Calculated properties

With r2SCAN+rVV10, we obtain for MgCd4Se5 in R3m (at 300 K) a frequency at 50% cumulative lattice thermal conductivity of 29 cm^-1 and a frequency at 90% cumulative lattice thermal conductivity of 82 cm^-1. Calculations on BaTiN2 in P4/nmm (at 300 K) with r2SCAN meta-GGA yield a frequency at 50% cumulative lattice thermal conductivity of 65 cm^-1 and a frequency at 90% cumulative lattice thermal conductivity of 398 cm^-1.